DFT results

## Ho2PdO4 (space group Cmce)
r²SCAN results
remark: 4f levels left out
calculated least direct gap: 0.77 eV

## Sc5PS4 (space group Immm)
r²SCAN results
resistivity at 300 K of a square wire 8 nm wide in r2SCAN: 33.6 μΩ cm

## NbSiTe6 (space group C2/m)
r²SCAN+rVV10 results
calculated band gap: 0.0 eV

## Sc2SiSe (space group I4_1/amd)
r²SCAN+rVV10 results
shear modulus: 55 GPa
Young's modulus: 135 GPa

## lutetium dodecaboride (LuB12) (space group Fm-3m)
r²SCAN results
remark: with most of the surface rearranged
elongation of the equilibrium shape: 1
flatness of the equilibrium shape: 1
mean surface energy of the equilibrium shape: 2.72 J/m²
formation energy of a 5 nm particle: -0.088 eV per atom

## Fe7Al (space group I4/mmm), (116) surface
r²SCAN results
surface energy: 2.5 J/m²

## ZnGaAlTe4 (space group I-4)
r²SCAN results
volume: 31 Å³ per atom

## Ti2Pd9Sb(001) slab (space group P4/mmm)
RPA, on RPBE's structures results
adsorption energy of H in the RPA: -0.48 eV

## HoMnAl (space group Imma)
r²SCAN results
volume: 20 Å³ per atom

## ScIn2Se4 (space group R-3m)
optB86b-vdW results
net magnetic moment: 0.0 μB per atom

## Ti3TlN(100) slab (space group Pm-3m)
r²SCAN results
surface energy: 1.7 J/m²

## Sc2RuHg (space group Fm-3m), neutral Sc vacancy
r²SCAN results
change of the net moment by a vacancy: 0.00 μB

## GdWO4Br (space group P-1)
r²SCAN results
density: 6.29 g/cm³
energy above competing phases: -14 meV/atom
cohesive energy: 6.24 eV/atom

## Heusler LiNi2Ge (space group Fm-3m), (331) surface, no spin
r²SCAN results
work function: 3.8 eV

## aluminium diboride (AlB2) (space group P6/mmm), (0001) slab
r²SCAN results
surface energy: 1.0 J/m²

## Fe13Ge2 (space group P-1)
r²SCAN results
energy of the cheapest swap of two unlike atoms: -0.16 eV

## U2AlC2 (space group I4/mmm)
r²SCAN+rVV10 results
calculated band gap: 0.0 eV

## Mo3RuB3(130) slab (space group Cmcm)
RPBE results
adsorption energy of H by RPBE: -0.832 eV
adsorption energy of CO by RPBE: -1.80 eV
adsorption energy of H less that of CO by RPBE: 0.97 eV

## NaSr3NbO6 (space group R-3c)
HSE results
calculated least direct gap: 4.95 eV
calculated band gap with spin-orbit coupling: 4.92 eV

## LiCuIn2Te4 (space group I-4)
the study of doping limits (r²SCAN, against HSE06's band edges) results
n-type doping limit below the conduction-band bottom: 0.389 eV
p-type doping limit above the valence-band top: 0.12 eV

## antimonselite (antimony(III) selenide)
r²SCAN+rVV10 results
calculated band gap: 1.1 eV
experiment: band gap = 1.2 eV (300 K)

## Ta8N13 (space group Pmm2), no spin
r²SCAN results
formation energy: -1.2 eV per atom

## Cu3PSe3S (space group Cm)
r²SCAN+rVV10 results
density: 5.28 g/cm³
energy above competing phases: 11 meV/atom
cohesive energy: 3.62 eV/atom

## Sc5SbTe4 (space group R-3m), (01-12) surface
r²SCAN results
surface energy: 0.7 J/m²

## SrSCl (space group Immm)
r²SCAN results
bulk modulus: 32 GPa

## Ca4In2N(101) slab (space group I4_1/amd)
r²SCAN results
remark: on (101), next to Ca, In and N
energy of N2's fragments side by side in r2SCAN: -0.48 eV

## GdGa2 (space group P6/mmm)
r²SCAN results
shear modulus: 63 GPa
Young's modulus: 150 GPa

## AlB2-type titanium diboride, tantalum dissolved at low concentration
r²SCAN results
heat of solution of Ta: -2.52 eV
heat of solution of Ta at saturation: -0.15 eV
change of volume by one atom of Ta: 1.8 Å³

## Sc3Te4 (space group I4/mmm)
r²SCAN results
density: 5.40 g/cm³
energy above competing phases: 80 meV/atom
cohesive energy: 4.39 eV/atom
states at Fermi level: 0.36 per eV per atom

## Mg2Zn (space group Fm-3m)
r²SCAN results
net magnetic moment: 0.0 μB per atom

## Pd3Te8(10-11) slab (space group R-3), slab: large
learned potential, on a structure that it relaxed and DFT didn't results
adsorption energy of O by a learned potential, on a structure that it relaxed and DFT didn't: 1.89 eV

## HoNbB4 (space group Pbam)
r²SCAN results
formation energy: -0.7 eV per atom